DFT results

| crystal | symmetry | system | theory | remark | energy of formation [eV per atom] | expt. |
|---|---|---|---|---|---|---|
| CuGaSi2O6 | R3, rhombohedral | - | rSCAN | doubtful: it includes the strain energy of another functional's geometry | -2.13 | - |
| Cs2BaTe2 | Ibam, orthorhombic | - | HSE06 | - | -1.40 | - |
| Al5As2Sb3 | R3m, rhombohedral | - | r2SCAN+D3(BJ) | doubtful: it includes the strain energy of another functional's geometry | -0.33 | - |
| Sb2AlNAs2 | P-3m1, trigonal | - | WC | - | 0.25 | - |
| CO2 | P42/mnm, tetragonal | relaxed from P41212 | rev-vdW-DF2 | - | -1.38 | - |
| As4N6O | Pnnm, orthorhombic | - | r2SCAN+D4 | - | 0.42 | - |
| A15 Ti3Au | - | - | PBEsol | - | -0.42 | - |
| cubic perovskite PbZrO3 | - | - | RPA@r2SCAN | - | -2.64 | - |
| NiAg3Cu4 | P2/m, monoclinic | - | PBEsol | - | 0.14 | - |
| C10F22 | P-1, triclinic | - | HSE06+D3(BJ) | - | -1.56 | - |
| Te7O6F30 | R-3, rhombohedral | - | LDA | doubtful: it includes the strain energy of another functional's geometry | -2.02 | - |
| MAX-phase Cr2GaN | - | - | OFR2 | doubtful: it includes the strain energy of another functional's geometry | -0.39 | - |
| Pb5SnSe6 | C2/m | - | WC | - | -0.57 | - |
| AuSbO2 | R-3m, rhombohedral | - | r2SCAN+D3(BJ) | - | -0.06 | - |
| CoInSn | F-43m, cubic | - | LAK | - | 0.24 | - |
| MgNi2 | Fd-3m, cubic | - | PBEsol | - | -0.19 | MgNi2 (MgNi2 type (C36), P63/mmc): formation enthalpy -55.3 kJ/mol (298 K) |
| Fe3Au5CoNi | Pm, monoclinic | - | PBEsol | - | 0.17 | - |
| zinc-blende CoN | - | - | RPA@r2SCAN | - | 0.35 | - |
| Sc2SeTe2 | R-3m, rhombohedral | - | optB88-vdW | - | -1.50 | - |
| TaWS2Se2 | Pm, monoclinic | - | SevenNet-0 (machine-learned potential) | doubtful: it includes the strain energy of another functional's geometry | -0.80 | - |
| PbHgZn2Se4 | P3m1 | - | r2SCAN | - | -0.54 | - |
| Pb2Zn6Se4Te3S | Fmm2, orthorhombic | - | r2SCAN | - | -0.61 | - |
| Co5NiCu | I4mm, tetragonal | - | BEEF-vdW | doubtful: it includes the strain energy of another functional's geometry | 0.08 | - |
| FrKNaBi | P-3m1, trigonal | - | HSE06 | - | -0.42 | - |